Simulation summary

Formula  System  Method  Remark  Thermochemical threshold at 0 K [eV]
the gas-phase dissociative electron attachment e⁻ + MoI3 → MoI2⁻ + I  -  PBE0-D3(BJ)//ωB97X-D3(BJ)  not checked against measurements  -0.25
reaction IrH2(g) + e⁻ → IrH⁺(g) + H⁻(g) + e⁻  -  r2SCAN-D4//ωB97X-D3(BJ)  not checked against measurements  11.27
dissociative ionization of gas-phase WFCl by electron impact to give WF⁺ + Cl + 2e⁻  -  CCSD(T)//ωB97X-D3(BJ)  not checked against measurements; a ground state's spin is unsure  12.82
the gas-phase dissociative ionization e⁻ + Ti(OEt)2 → Ti(OEt)⁺ + OEt + 2 e⁻  -  B2GP-PLYP-D3(BJ)//ωB97X-D3(BJ)  not checked against measurements; a structure keeps a stray imaginary mode  11.00
gas-phase dissociative electron attachment e⁻ + Sb(OEt) → Sb + OEt⁻  -  CCSD(T)//ωB97X-D3(BJ)  not checked against measurements  0.79
the gas-phase dissociative electron attachment e⁻ + AlOCl2 → AlOCl⁻ + Cl  -  PBE0-D3(BJ)//ωB97X-D3(BJ)  not checked against measurements  1.59
the gas-phase dissociative ionization e⁻ + InH2(SMe) → InH(SMe)⁺ + H + 2 e⁻  -  CCSD(T)//ωB97X-D3(BJ)  not checked against measurements  9.70
GeCl2(OCH2CF3) + Cl⁻ channel of DEA to gaseous GeCl3(OCH2CF3)  -  PBE0-D3(BJ)//ωB97X-D3(BJ)  not checked against measurements  0.22
gas-phase dissociative ionization e⁻ + AsEt → As + C2H5⁺ + 2 e⁻  -  CCSD(T)//ωB97X-D3(BJ)  not checked against measurements  10.23
the gas-phase dissociative ionization e⁻ + GaF(NH2) → Ga(NH2) + F⁺ + 2 e⁻  -  r2SCAN-D4//ωB97X-D3(BJ)  not checked against measurements  21.21
dissociative ionization of gas-phase SiHF2Br by electron impact to give SiHFBr⁺ + F + 2e⁻  -  B2GP-PLYP-D3(BJ)//ωB97X-D3(BJ)  not checked against measurements  14.58
gas-phase dissociative electron attachment e⁻ + MeOCH2CH2OMe → CH3OCHCH2OCH3 + H⁻  parent molecule: 1,2-dimethoxyethane  B2GP-PLYP-D3(BJ)//ωB97X-D3(BJ)  not checked against measurements  3.41